Computed values

r2SCAN+rVV10 gives a surface Si atom (bonded to H and 2 Si, and to Cl of the adsorbate; level with the adsorbate-free surface's top heavy atom) beside reacted GaCl3 (inserted into a surface Si-Si bond) on Si(100)-(2×1), with one H on each dimer atom (coverage 0.85 per nm²) (remark: other products may be lower) a bond length d(Si-H) of 1.49 angstrom, a Si-Si bond distance of 2.34 angstrom and a Si–Cl bond length to the adsorbate of 2.13 angstrom.